First-principles data

| crystal | symmetry | system | functional | remark | result |
|---|---|---|---|---|---|
| gas-phase dissociative ionization e⁻ + Co(EtCp)H → CoH + EtCp⁺ + 2 e⁻ | - | - | PBE0-D3(BJ)//ωB97X-D3(BJ) | not checked against measurements; a ground state's spin is unsure | thermochemical threshold energy at 0 K 11.01 eV |
| amorphous silicon oxycarbide with 9% C and no H (modelled as Si42C10O64) | - | reaction Si-C + HF → Si-F + H-C of one molecule with one Si-C bond, at one 1.97 Å bond picked for a low transition state, with the attacked Si bonded to 2 O and 2 C, and the leaving C to 4 Si at angles of 84°, 104° and 129° to the bond, at the transition state | r²SCAN+rVV10 | the glass is a bond-switching model | imaginary wavenumber with the rest of the glass held still 602 cm-1; distance from the attacked Si to the leaving C 2.33 Å; distance from the attacked Si to the molecule's F 1.99 Å; distance from the molecule's F to the transferred H 1.11 Å; distance from the leaving C to the transferred H 1.44 Å |
| wurtzite GaN | P63mc | Be on Ga's site, net spin 1 μB at charge 0 and 0 μB at charge -1 | r²SCAN | one charge would lose its carrier to a band; this level is far from its measurements | mass-weighted displacement ΔQ between the charge states (0/-1) 2.33 amu^½ Å; largest displacement of an atom between the charge states (0/-1) 0.39 Å |
| clean Pt(111) | - | one impact of a neutral 6.8 eV Xe atom, incident at 30° from the normal, on a line that passes 1.38 Å from Pt at the top and 1.69 Å from Pt at the top, slab at 0 K, at the moment of the greatest force on the projectile | RPBE on r²SCAN geometries | not checked against measurements; one trajectory, not a mean | potential energy (relative to the slab at rest and the projectile far away) 4.78 eV |
| one H2O molecule incorporated in a-InGaZnO₄ (intact or as two OH groups) | - | at a site beside a void where it rests at charge 0 as two hydroxyls, with O bonded to Zn at 1.92 Å, In at 2.11 Å, Zn at 2.24 Å, and O bonded to Ga at 1.96 Å, Zn at 2.17 Å, Ga at 2.20 Å | HISS | a learned potential made the glass; not checked against measurements, and a related check on crystals missed; one site in one model | energy as two hydroxyls less that as the whole molecule -0.77 eV |
| Si(100)-(2×1), with one F on each dimer atom | - | C atom (in CO; bonded to O, and to 2 Si of the surface) of reacted CO (inserted into a surface Si-Si bond), coverage 0.85 per nm² | r²SCAN on r²SCAN+rVV10 geometries | other products may be lower | Bader charge of C (ground state) -0.18 e |
| CaPdIn | Pnma, orthorhombic | r2SCAN structure, axes b < a < c | LAK | - | product ρλ of resistivity and mean free path (constant mean free path, along a) 20.2 ×10⁻¹⁶ Ω m²; product ρλ of resistivity and mean free path (constant mean free path, along b) 11.4 ×10⁻¹⁶ Ω m²; product ρλ of resistivity and mean free path (constant mean free path, along c) 25.5 ×10⁻¹⁶ Ω m²; product ρλ of resistivity and mean free path (constant mean free path, from the conductivity's mean over directions) 17.0 ×10⁻¹⁶ Ω m² |
| a-Ga₂O₃ | - | O atom (bonded to 3 Ga; 2.92 Å from the defect) at an O vacancy holding one H (charge -1; as H on metal; the missing O was bonded to 3 Ga; nearest metals Ga at 1.3 Å, Ga at 1.6 Å, Ga at 2.6 Å, Ga at 3.5 Å and Ga at 3.5 Å) | r²SCAN | such values missed their lab check; a learned potential made the glass; metals trap two of the electrons, and in HSE06 such forms are almost never as stable as charge +1 | quadrupole coupling C_Q of ¹⁷O 6.54 MHz; field-gradient asymmetry η 0.19 |
| H₁₂Si₁₀₈ model of a-Si:H with 10% H | - | one CH4 molecule, at one cell's bottleneck, in a ring of 16 Si atoms, centred 1.46 Å from the nearest atom of the undisturbed glass, closest contact H to H 1.82 Å | rev-vdW-DF2 on r²SCAN+rVV10 geometries | not checked against measurements; a learned potential made the glass | barrier to permeation (highest point of the easiest path through the glass, relative to the free gas) 2.07 eV; barrier to diffusion (highest point of the easiest path through the glass, relative to the lowest site) 1.83 eV |
| gas-phase dissociative electron attachment e⁻ + SiH2(NsBu2) → SiH2⁻ + NsBu2 | - | - | ωB97M-V//ωB97X-D3(BJ) | not checked against measurements | thermochemical threshold energy at 0 K 1.79 eV |
| Ru(tmm)(CO)3 adsorbed on Ru(10-15) | - | tmm: trimethylenemethane | detailed balance with unit sticking on optB88-vdW//rev-vdW-DF2 | the same calculation in rev-vdW-DF2 missed its lab check on binding energies | log10 of the desorption rate constant in s⁻¹ (200 °C) -30.4; log10 of the desorption rate constant in s⁻¹ (300 °C) -21.8; log10 of the desorption rate constant in s⁻¹ (400 °C) -15.9 |
| vacancy-compensated Sc-doped Pca2₁ Hf₀.₅Zr₀.₅O₂, Sc on 12.5% of cation sites and vacancies on 3.12% of O sites | - | (001) film at +2% biaxial strain, one quasi-random Hf14Zr14Sc4O62 cell, single domain, axis 1 the long one and 3 along the polarization as counted from fluorite | PBEsol | not checked against measurements | piezoelectric constant e33 -1.52 C/m²; piezoelectric constant e31 -1.89 C/m²; piezoelectric constant e32 -1.63 C/m²; piezoelectric constant e15 -0.29 C/m²; piezoelectric constant e24 0.55 C/m² |
| electron-induced dipolar dissociation of gaseous HfClBr₂ into Br⁻ and HfClBr⁺ | - | - | CCSD(T)//ωB97X-D3(BJ) | not checked against measurements | thermochemical threshold energy at 0 K 8.71 eV |
| gaseous OsOCl4 | - | name: tetrachlorooxoosmium | ωB97M-V without VV10//ωB97X-D3(BJ) | - | dipole moment 0.80 D |
| hydrolytic cleavage of the Si-Si bond of Si(OH)₃-SiH₃ in liquid water (cluster model for Si) | - | no further explicit waters, etchant at 1 mol/L, direct path with no adduct | ωB97M-V/SMD//B3LYP-D4 | this method missed its lab check | gas-phase electronic part of the Gibbs energy barrier at 25 °C 128.8 kJ/mol; continuum solvation part of the Gibbs energy barrier at 25 °C -9.3 kJ/mol; zero-point part of the Gibbs energy barrier at 25 °C 3.3 kJ/mol; thermal enthalpy part of the Gibbs energy barrier at 25 °C -1.9 kJ/mol; entropic (-TΔS) part of the Gibbs energy barrier at 25 °C 25.7 kJ/mol |
| amorphous indium gallium zinc oxide with an atomic ratio of In:Ga:Zn = 1:1:2 | - | O vacancy (charge +1; the missing O was bonded to 1 In and 2 Zn; nearest metals Zn at 2.0 Å, Zn at 2.3 Å, In at 2.3 Å, Ga at 3.3 Å and Ga at 3.5 Å) | r²SCAN | not checked against measurements; a learned potential made the glass; it may ionize in a larger cell; this form is never the stable one in HSE06 | standard deviation of the whole ESR pattern from In, Ga and H hyperfine splittings 236.6 mT; standard deviation of the whole ESR pattern from In, Ga and H hyperfine splittings (without the nucleus that adds most) 36.4 mT; participation ratio of the spin (as a share of a cell of about 160 atoms) 0.104 |
| Si-O scission by HF₂⁻(aq) in Si(OH)₃-OSn(OH)₃ (Sn silicate cluster) | - | 3 further explicit waters, etchant at 1 mol/L, associative path | ωB97M-V/C-PCM//B3LYP-D4 | this method missed its lab check; in ωB97M-V/SMD it lies below a neighboring minimum, so is no barrier from that side; includes the metal's uptake of water; the metal may hold too few waters; forms with a further bridge, which can be much lower, were left out | Gibbs energy of the second transition state relative to the separated reactants (H transfer, 25 °C) -33.6 kJ/mol |
| MoSi₂(101̄1) surface reaction SiFI₂* → SiFI* + I* (hexagonal crystal structure, Si-terminated slab) | - | - | harmonic transition-state theory on r²SCAN+rVV10//rev-vdW-DF2 | the same calculation in rev-vdW-DF2 missed its lab check on barriers; an adsorbate has partly split; the surface itself rearranges | log10 of the forward rate constant in s⁻¹ (200 °C) 11.2; log10 of the forward rate constant in s⁻¹ (300 °C) 11.4; log10 of the forward rate constant in s⁻¹ (400 °C) 11.6 |
| amorphous Al2O3 with 7.2 F per nm² | - | reaction Al* + 3 F* + 2 CH4(g) → Al vacancy + AlF(CH3)2(g) + 2 HF(g) at a top Al atom (originally bonded to 2 O and 2 F), 1.11 nm² cell | ωB97M-V//r²SCAN+rVV10 | r2SCAN+rVV10 missed its lab check on which materials etch; one patch of a glass that a learned potential made; the surface is metastable, as it has a lower form | overall reaction energy per atom removed 6.83 eV |
| RhSi | Pnma | (102) surface, outer planes as cut: Rh/Si/RhSi/Si at depths of 0.0/0.6/0.9/1.3 Å, axes: 5.6 × 3.1 × 6.4 Å | r²SCAN+rVV10//rev-vdW-DF2 | not checked against measurements | surface energy 2.51 J/m² |
| InP | - | V_In defect, charge -1, spin 1, about C2v symmetry, nucleus: In with 4 P at 2.53 to 2.59 Å, 4.86 Å from the atom with the most spin, mean of 4 alike | DD-PBE0 on HSE06 geometries | a lower, rearranged state exists; the ground state is unsure; the isotropic part lacks core polarization | isotropic ¹¹⁵In hyperfine coupling a 12.5 MHz; axial ¹¹⁵In hyperfine coupling b (A∥ = a + 2b) 2.22 MHz |
| the gas-phase dissociative electron attachment e⁻ + Ru(EtCp)(CO)2 → Ru(CO)2 + EtCp⁻ | - | - | ωB97M-V//ωB97X-D3(BJ) | not checked against measurements | thermochemical threshold energy at 0 K 2.51 eV |
| DB_In (back bonds to 2 P + 1 O) near the Al₂O₃/InP interface on the In-terminated (001) face of InP | - | 0.5 Å into the InP from interface 1, the upper cation-terminated (001) face of InP against Al2O3, total charge 0, reaction: In• + H2 → In-H + H | LC-ωPBE | one path at one site in one model; the released atom ends up bonded, not free; not checked against measurements | energy of the initial state relative to the neutral dangling bond alone and H2 in the gas 0.04 eV; energy of the transition state relative to the neutral dangling bond alone and H2 in the gas 1.20 eV; reaction energy from separated reactants to separated products 1.51 eV |
| Ag–Ir pair (neutral atoms, isolated) | - | lowest electronic state found, relative to the separate atoms | scalar-relativistic LDA | not checked against measurements; lacks spin-orbit coupling, which matters here | interaction energy (1.8 Å apart) 4.211 eV; interaction energy (2 Å apart) -0.414 eV; interaction energy (2.2 Å apart) -2.263 eV; interaction energy (2.4 Å apart) -2.754 eV |
| gaseous tris(tert-butoxo)bismuth (Bi(OtBu)3) | - | Bi atom (bonded to 3 O), isolated molecule | HSE06 ΔSCF on r²SCAN+rVV10 geometries | its lab check passed, but lacked some of these elements | core-level Bi 4f7/2 binding-energy shift (relative to Bi bonded to 3 C in gaseous BiMe3) 1.32 eV |
| gas-phase reaction SnH3(SMe) → SnH2 + MeSH | - | - | CCSD(T)//PBE0-D3(BJ) | not checked against measurements | activation enthalpy at 298 K (one step) 170.4 kJ/mol |
| hydroxylated (101) face of α-cristobalite (SiO₂) bearing 4.9 Q³ silanols per nm² | - | etch step (*O)Si(OH)3 + HF(g) → *OH + SiF(OH)3(g) (HF breaking the last Si-O back bond; once the site has reacted with 2 H2O), 1.63 nm² cell | HSE06-D3(BJ)//r²SCAN+rVV10 | not checked against measurements | adsorption energy before reaction (negative if bound) -0.71 eV; reaction energy (from the separated reactants to the separated products) 0.40 eV; reaction energy (from the separated reactants to the separated products, at the best site found) 0.30 eV; reaction energy (from the separated reactants to the adsorbed products, before desorption) -0.80 eV; desorption energy of the gaseous product 1.20 eV |
| surface-fluorinated (1̄11)-oriented monoclinic HfO₂ (fluorine areal density 18.3 nm⁻²) | - | surface Hf atom (bonded to 3 O and 3 F, and to N of the adsorbate; 2.2 Å below the adsorbate-free surface's top heavy atom) beside intact adsorbed aniline, coverage 0.76 per nm² | r²SCAN ΔSCF on r²SCAN+rVV10 geometries | its lab check passed, but had no case like this; the surface is metastable, as it has a lower form; a bond of the surface opens; less sure for a transition metal in a compound | initial-state part of the Hf 4f7/2 shift (relative to the substrate's own line) 0.55 eV |
| ordered In₀.₇₅Al₀.₂₅As | P4̄3m, cubic | La_Al defect, an ordered alloy | r²SCAN+rVV10 | - | Bader charge of the La atom (defect charge 0) 1.68 e |
| wurtzite-type Al₀.₆₇Sc₀.₃₃N with calcium substituted on 4.17% and titanium on 4.17% of the cation sites | - | stress-free, one quasi-random Al28Sc16Ti2Ca2N48 cell | r²SCAN | - | static permittivity perpendicular to c (at fixed strain) 9.99; static permittivity along c (at fixed strain) 13.68 |
| 4H-SiC | P63mc | As on Si's site next to interstitial N, 4H polytype, charge +1, spin 1/2, on the quasi-cubic site of Si, about C1 symmetry, nucleus: Si with 1 N at 1.72 Å and 3 C at 1.84 to 1.91 Å, 2.52 Å from the atom with the most spin, mean of 2 alike | HSE06 | the isotropic part lacks core polarization | isotropic ²⁹Si hyperfine coupling a -72.1 MHz; axial ²⁹Si hyperfine coupling b (A∥ = a + 2b) -5.12 MHz |
| elementary step SiCl₂F₂* + * → SiClF₂* + Cl* on Mo₃Si(110) with Si termination | - | - | optB88-vdW//rev-vdW-DF2 | the same calculation in rev-vdW-DF2 missed its lab check; DFT didn't follow the whole path | activation barrier from the adsorbed reactant 0.36 eV; energy of the transition state relative to the gas-phase reactant -0.08 eV |